First-principles data

With r2SCAN+rVV10, we obtain for the reaction O-Cu(dmap)* + H2O → O-Cu(OH)* + Hdmap (co-reactant's ligand exchange; following O-H* + Cu(dmap)2 → O-Cu(dmap)* + Hdmap; the grafted Cu is bonded to one O and one OH of the surface; dmap = 1-dimethylamino-2-propoxo) on OH-terminated α-cristobalite SiO2(101), 4.9 single SiOH/nm² (slab model with a 1.63 nm² lateral cell) (remark: the reference surface relaxed to a lower form) a d(H–O) at the TS (bond formed) of 1.41 Å, a d(Cu–O) at the TS (bond formed) of 1.99 Å, a TS bond length of the O–H bond that is cleaved of 1.07 Å, a TS bond length of the Cu–O bond that is cleaved of 2.31 Å, a TS bond length of the Cu–N bond that is cleaved of 2.01 Å and a lower bound on the imaginary vibrational wavenumber of the transition state of 215 cm^-1.